We ran r2SCAN+U on BaFe2(P2O7)F2 (space group Pmmn) and found that its stiffness coefficient c$_{11}$ is 165 GPa, its stiffness coefficient c$_{12}$ is 78.8 GPa, its stiffness coefficient c$_{13}$ is 67.5 GPa, its stiffness coefficient c$_{22}$ is 114 GPa, its stiffness coefficient c$_{23}$ is 57.0 GPa and its stiffness coefficient c$_{33}$ is 105 GPa.

When ZnCoPO$_{5}$H (space group #2) is calculated with r2SCAN+U, the stiffness coefficient c$_{24}$ is -4.0 GPa, the stiffness coefficient c$_{25}$ is -2.3 GPa, the stiffness coefficient c$_{26}$ is 8.8 GPa, the stiffness coefficient c$_{34}$ is -13.4 GPa, the stiffness coefficient c$_{35}$ is 0.9 GPa and the stiffness coefficient c$_{36}$ is 8.7 GPa.

When nickel cobalt selenide (Ni$_{2}$CoSe$_{4}$) (space group #12) is calculated with DFT (r2SCAN), the stiffness coefficient c$_{46}$ is -4.5 GPa.

We ran DFT (r2SCAN) on Cr2TiS4 (space group C2/m) and found that its stiffness coefficient c$_{46}$ is 5.0 GPa.

When zirconium cobalt arsenide (Zr$_{6}$CoAs$_{2}$) (space group #189) is calculated with DFT (r2SCAN), the stiffness coefficient c$_{11}$ is 221 GPa, the stiffness coefficient c$_{12}$ is 83.1 GPa, the stiffness coefficient c$_{13}$ is 93.2 GPa, the stiffness coefficient c$_{33}$ is 197 GPa and the stiffness coefficient c$_{44}$ is 83.7 GPa.

When perovskite AlTi$_{3}$C is calculated with DFT (r2SCAN), the stiffness coefficient c$_{11}$ is 340 GPa, the stiffness coefficient c$_{12}$ is 73.9 GPa and the stiffness coefficient c$_{44}$ is 95.5 GPa.

We ran DFT (r2SCAN) on silver tantalum sulfide (AgTaS$_{3}$) (space group #63) and found that its stiffness coefficient c$_{11}$ is 188 GPa, its stiffness coefficient c$_{12}$ is 41.6 GPa, its stiffness coefficient c$_{13}$ is 52.2 GPa, its stiffness coefficient c$_{22}$ is 116 GPa, its stiffness coefficient c$_{23}$ is 74.8 GPa and its stiffness coefficient c$_{33}$ is 239 GPa.

When TiZnAl (space group Imma) is calculated with DFT (r2SCAN), the stiffness coefficient c$_{44}$ is 84.2 GPa, the stiffness coefficient c$_{55}$ is 85.3 GPa and the stiffness coefficient c$_{66}$ is 97.0 GPa.